[PET-MAD-S 1.6 (machine-learned potential)] trigonal Sc2PtGa3 [P3m1, #156]: bulk modulus = 92 GPa
[r²SCAN] monoclinic Ag3In2GaTe6 [C2, #5]: volume = 32.9 Å³ per atom
[r²SCAN] In6As2SeS3 [C2]: volume = 22.9 Å³ per atom
[SCAN] InRuAs [P-62m] (remark: doubtful: it includes the strain energy of another functional's geometry): energy of formation = 0.16 eV per atom
[GGA-PBEsol] tetragonal CuInSn [P4/nmm, #129]: elastic Debye temperature = 221.3 K
[r²SCAN+D3(BJ)] 3R-WS2 [R3m], +3% biaxial strain in the (0001) plane: energy relative to the unstrained cell = 29.43 meV/atom, mean in-plane stress, positive in tension = 8.468 GPa
[r²SCAN] tetragonal KNaAl2Si2 [P4mm, #99]: lattice constant a = 4.160 Å, lattice constant c = 8.077 Å, density = 2.046 g/cm³, mean distance to the nearest neighbour = 2.778 Å
[GGA-PBEsol] hexagonal KAlSi [P-6m2, #187] (remark: without LO-TO splitting): top optical phonon = 446 cm⁻¹
[TASK] monoclinic TlMgGaI2Br4 [C2, #5]: mean electron mass = 1.11 electron masses
[r²SCAN] monoclinic magnesium pyrovanadate (Mg2V2O7) [C2/m, #12]: mean distance from the Mg site to its 6 nearest neighbours = 2.105 Å
[GW (G0W0 from r²SCAN)] tetragonal Cs2TlVSe4 [I-42m, #121]: computed band gap = 3.13 eV
[SevenNet-0 (machine-learned potential)] trigonal ZnLaNi2As2 [P-3m1, #164] (remark: without LO-TO splitting): top optical phonon = 212 cm⁻¹
[r²SCAN+D3(BJ)-ATM] trigonal CaInO6I [P312, #149]: hole mass (harmonic mean over directions) = 4.228 m_e
[r²SCAN] tetragonal Au2InBi2Sb [P-4m2, #115]: density of states within about 0.4 eV of the Fermi level = 0.419 states/eV per atom, highest zone-centre vibration of the computed cell = 117.5 cm⁻¹
[GGA-PBEsol] orthorhombic La2YTi [Pmmm, #47]: volume = 28.2 Å³ per atom
[r²SCAN+SOC] MgRuAs [P4/nmm]: energy of formation = -0.46 eV per atom
[MACE-MPA-0 (machine-learned potential)] orthorhombic RbKAuAs [Amm2, #38]: shear modulus (Hill average) = 7.61 GPa, Young's modulus (Hill average) = 20.36 GPa, energy relative to the P21/m structure = 3.14 meV/atom, Poisson's ratio (Hill average) = 0.338, longitudinal speed of sound in a polycrystal = 2.469 km/s, transverse speed of sound in a polycrystal = 1.223 km/s
[r²SCAN] tetragonal Ta2W2Ag [I4/mmm, #139]: lowest optical phonon at the zone centre (negative if imaginary) = 96.80 cm⁻¹
[GGA-PBEsol] monoclinic Ru6Zn4SiGe [C2/m, #12]: bulk modulus = 219 GPa
[PET-OMAD-S (machine-learned potential)] rhombohedral CaPbTe2 [R-3m, #166]: elastic constant C44 = 33.18 GPa, Poisson's ratio (Hill average) = 0.246, longitudinal speed of sound in a polycrystal = 3.152 km/s, transverse speed of sound in a polycrystal = 1.829 km/s, elastic Debye temperature = 189.0 K
[HSE06] rhombohedral PdPbF6 [R-3, #148], biaxial ε∥ = +2%, (0001) plane (remark: doubtful: it relaxed to a cell whose proportions differ from the given one's by over 8%): computed band gap = 3.59 eV
[PET-MAD-S 1.6 (machine-learned potential)] monoclinic Ga5AlNP5 [Cm, #8]: energy of formation = -0.46 eV per atom
[r²SCAN+rVV10] HfTi2Te6 [P-31m], -2% biaxial strain in the (0001) plane: density of states within about 0.2 eV of the Fermi level = 0.403 states/eV per atom, mean in-plane stress, positive in tension = -1.860 GPa
[GGA-PBEsol] Ca3SeC3 [Cmmm], +0.5% uniaxial strain along [010]: volume = 20.7 Å³ per atom